[optB88-vdW] Ba2SrSiCl2 in #71: bulk modulus K = 25 GPa
[SG4] V4Ru6ZnIn in I4/mmm: formation enthalpy = -0.25 eV/atom